1. B2 IrAl [Pm$\bar{3}$m], r2SCAN structure: LAK mean Fermi velocity 9.09 ×10⁵ m/s
2. H-covered GaN(0001), with one Si atom in the nearest like top site that isn't bonded to the site, reaction H* + H* → H2(g) (recombinative desorption) at two neighbouring top atoms (Ga-H and Ga-H), H on three top atoms in four, 1.05 nm² cell: r2SCAN+rVV10 (remark: not checked against measurements) reaction energy (to the adsorbed products, before desorption) 2.07 eV
3. pristine Cu(111), reaction Hf(MeCp)2Me(OMe) → Hf(MeCp)2(OMe)* + Me* (Hf(MeCp)2Me(OMe) = methoxo(methyl)bis(methylcyclopentadienyl)hafnium) at a full inhibitor layer of butanethiol (bound by BuSH → C4H9S* + ½ H2; 6.1 per nm²), less one molecule per cell,, 1.48 nm² cell, gas at 10 Pa: transition-state theory on optB88-vdW//r2SCAN+rVV10 (remark: not checked against measurements; a lower path may exist; a product has no bond to the surface, and might desorb; a surface atom is drawn up, over an unknown barrier; an unconfirmed saddle; with estimated vibrations) log10 of the reverse rate constant in s⁻¹ (250 °C) 1.7
4. m-HfO$_{2}$($\bar{1}$11), clean surface, ligand transfer O* + CF4 → O-CF3* + F*, which hands F to a top Hf atom (originally bonded to 6 O), 1.31 nm² cell: r2SCAN+rVV10 length of the new F-Hf bond in the product 1.92 Å, length of the new C-O bond in the product 1.32 Å
5. β-trisilicon tetranitride, $\mathrm{C_{N}}$-$\mathrm{B_{Si}}$ complex, in its lowest form at each charge: r²SCAN (remark: the supercell may bias an open shell's anisotropy; not checked against measurements) lowest principal value of the elastic dipole (positive if it expands the crystal) (charge +1, Fermi level at the valence band top) -24.6 eV, middle principal value of the elastic dipole (positive if it expands the crystal) (charge +1, Fermi level at the valence band top) 2.9 eV, highest principal value of the elastic dipole (positive if it expands the crystal) (charge +1, Fermi level at the valence band top) 8.7 eV
6. 180° ferroelectric domain wall lying in the (10$\bar{1}$0) plane of wurtzite InN, the zigzag inversion boundary IDB*, at -2% biaxial strain across the polar axis: r²SCAN (remark: not checked against measurements; one structure has almost no gap) wall energy 231.5 mJ/m², barrier for the whole wall to move one step 449.3 mJ/m²
7. gas-phase dissociative ionization e⁻ + Ni(C2Me2)(CO)2 → Ni(C2Me2)(CO)⁺ + CO + 2 e⁻, C2Me2: 2-butyne: r2SCAN-D4//ωB97X-D3(BJ) (remark: not checked against measurements; the double hybrid and the other functionals disagree) thermochemical threshold energy at 0 K 9.23 eV
8. gas-phase ligand exchange Ru(dmpd)2 + AlH3 → RuH(dmpd) + AlH2(dmpd), dmpd: 2,4-dimethylpentadienyl: ωB97M-V//ωB97X-D3(BJ) Eckart tunneling factor at the highest transition state (100 °C) 1, Eckart tunneling factor at the highest transition state (200 °C) 1, Eckart tunneling factor at the highest transition state (300 °C) 1, Eckart tunneling factor at the highest transition state (400 °C) 1
9. pristine Ru(0001), reaction [C6H17N2Si]* + Hf(NEtMe)4 → NEtMe* + [C6H17N2Si]Hf(NEtMe)3* (Hf(NEtMe)4 = tetrakis(ethylmethylamido)hafnium) at a full inhibitor layer of bis(dimethylamino)dimethylsilane (bound by SiMe2(NMe2)2 → SiC6H17N2* + ½ H2; 1.9 per nm²), 1.57 nm² cell, gas at 10 Pa: transition-state theory on rev-vdW-DF2//r2SCAN+rVV10 (remark: not checked against measurements; from a constrained structure, not a true saddle; with estimated vibrations) log10 of the rate constant of the reaction from the adsorbed state in s⁻¹ (250 °C) -21.2
10. van der Waals stack of two identically oriented BN monolayers in the Ab Bc arrangement, under a vertical pressure of 4 GPa, sites lettered from the bottom, anions in capitals: rev-vdW-DF2 (remark: not checked against measurements) electrostatic potential step (vacuum above minus below) 243.7 mV, interlayer shear mode of rigid layers 50.8 cm-1, interlayer breathing mode of rigid layers 132.9 cm-1, mean electrostatic potential at the upper layer's atoms minus the lower's 236.4 mV
11. reaction WH2Cp2* + H* → WHCp2* + H2* on W(110): r2SCAN+rVV10//rev-vdW-DF2 (remark: the same calculation in rev-vdW-DF2 missed its lab check; the barrier may be far too high, as the path may not begin at the reactant's lowest pose) activation barrier from the separately adsorbed reactants 5.89 eV
12. pristine Mo(110), bis(ethylcyclopentadienyl)ruthenium adsorbed on a full inhibitor layer of 3-hexyne (bound by hexyne → C6H9* + ½ H2; 3.3 per nm²), less one molecule per cell,, 1.54 nm² cell: optB88-vdW//r2SCAN+rVV10 (remark: not checked against measurements) molecular adsorption energy (negative if bound) -0.87 eV